formula & case & method & remark & result \\
\hline
structurally amorphous HfAl & prepared by the melt-quenching technique & GGA-PBEsol & a learned potential made the glass & volumetric mass density 9.03 g/cm3; volume change from the Cmcm crystal with as many atoms (uncertain by 0.5 points or more) 2.2 % \\
w-GaN:Lu with Lu at 50% of cation sites & no applied stress, one SQS realization with cell contents Ga24Lu24N48 & r2SCAN+rVV10 & - & crystal density 8.320 g/cm3; effective polar-mode frequency perpendicular to the c-axis 484 cm^-1; effective frequency of polar phonons polarised along c 403 cm^-1 \\
polar orthorhombic (Pca21) HfO2 with Sc on 3.12% of the cation sites and H on 1.56% of the anion sites & stress-free, one quasi-random Hf31ScO63H cell & r2SCAN+rVV10 & - & crystal density 10.335 g/cm3; effective polar phonon frequency ω_eff 317 cm^-1 \\
w-AlN:B with B at 16.7% of cation sites & (0001) film, 0% biaxial strain, one Al40B8N48 SQS & r2SCAN+rVV10 & - & crystal density 3.329 g/cm3; effective polar-mode frequency perpendicular to the c-axis 660 cm^-1; effective frequency of polar phonons polarised along c 616 cm^-1 \\
monoclinic (P21/c) HfO2 & clamped to the polar phase's (111) plane at -3% biaxial strain, in its own lowest orientation & r2SCAN+rVV10 & the monoclinic phase is strongly distorted & crystal density 10.352 g/cm3; effective polar phonon frequency ω_eff 326 cm^-1 \\
w-AlN:La with La at 16.7% of cation sites & (0001) film, +1% biaxial strain, one Al40La8N48 SQS & r2SCAN+rVV10 & - & crystal density 4.129 g/cm3; effective polar-mode frequency perpendicular to the c-axis 511 cm^-1; effective frequency of polar phonons polarised along c 472 cm^-1 \\
wurtzite GaN with Mg on 25% of the cation sites and Hf on 25% of the cation sites & stress-free, one quasi-random Ga24Mg12Hf12N48 cell & r2SCAN+rVV10 & - & crystal density 6.609 g/cm3; effective polar-mode frequency perpendicular to the c-axis 528 cm^-1; effective frequency of polar phonons polarised along c 431 cm^-1 \\
monoclinic P21/c Hf0.5Zr0.5O2 co-doped with Y (12.5%) and Nb (12.5%) on the cation sublattice & no applied stress, one SQS realization with cell contents Hf12Zr12Y4Nb4O64 & r2SCAN+rVV10 & - & crystal density 7.417 g/cm3; effective polar phonon frequency ω_eff 334 cm^-1 \\